Simulation summary

When the (100) surface of Bi2O2Se (space group I4/mmm) (3.9 Å film) is calculated with GGA-PBEsol, the surface energy is 0.44 J/m2. We ran GGA-PBE on the (11-20) surface of Ga5PAs4 (space group R3m) (4.0 Å film) and found that its surface energy is 0.45 J/m2. When a (001)-oriented pyrite-type palladium diselenide surface (12.2 Å slab) is calculated with DFT-LDA, the surface energy is 0.46 J/m2. When a (110)-oriented LaSO surface (space group Cmce) (8.0 Å slab) is calculated with r2SCAN+D3(BJ), the surface energy is 1.16 J/m2.